First-principles data

bare Si(100), with buckled dimers (p(2×2)), band of the antisymmetric C-H stretch of CH3 bonded to C (mixed with the antisymmetric C-H stretch of CH3 bonded to N; 8 modes per cell) at the reacting site after the step Hf(NEtMe)4 → Hf(NEtMe)3* + NEtMe*, 1.2 nm² cell
functional: r2SCAN+rVV10
remark: the product may have lower forms
harmonic vibrational frequency of the band's lowest mode: 3067 1/cm
ν̃_harm of the band's highest-wavenumber component: 3107 1/cm
ω_harm for an E-field along the surface normal: 3086 1/cm
infrared absorption wavenumber (harmonic approx., in-plane field): 3081 1/cm

bare (0001) facet of β-phase Si₃N₄, band of the umbrella of CH3 bonded to N (4 modes per cell) at the reacting site after the step Hf(NEtMe)4 → Hf(NEtMe)3* + NEtMe*, A_cell = 1.5 nm²
functional: r2SCAN+rVV10
remark: such values missed their lab check in r2SCAN+rVV10; the product may have lower forms
harmonic vibrational frequency of the band's lowest mode: 1419 1/cm
ν̃_harm of the band's highest-wavenumber component: 1451 1/cm

a-SiO₂ with 4.1 surface OH sites per nm², band of the antisymmetric deformation of CH3 bonded to Si (6 modes per cell) at the reacting site after the step O-H* + SiMe3Cl → O-SiMe3* + HCl, A_cell = 1.5 nm²
functional: r2SCAN+rVV10
remark: such values missed their lab check in r2SCAN+rVV10; one small patch, and a learned potential made the glass; the product may have lower forms
harmonic vibrational frequency of the band's lowest mode: 1432 1/cm
ν̃_harm of the band's highest-wavenumber component: 1471 1/cm
ω_harm for an E-field along the surface normal: 1452 1/cm
infrared absorption wavenumber (harmonic approx., in-plane field): 1459 1/cm

hydroxylated α-Al₂O₃(0001) (15.3 bridging OH/nm²), band of the bend of OH bonded to two Al (mixed with the symmetric N-C stretch of CH3 bonded to N; rock of CH3 bonded to N; the higher in wavenumber of 2 such; 2 modes per cell) at the reacting site after the step O-H* + SiMe2(NMe2)2 → O-SiMe2(NMe2)* + HNMe2, A_cell = 1.4 nm²
functional: r2SCAN+rVV10
remark: such values missed their lab check in r2SCAN+rVV10; the product may have lower forms
harmonic vibrational frequency of the band's lowest mode: 980 1/cm
ν̃_harm of the band's highest-wavenumber component: 1010 1/cm
ω_harm for an E-field along the surface normal: 988 1/cm
infrared absorption wavenumber (harmonic approx., in-plane field): 1006 1/cm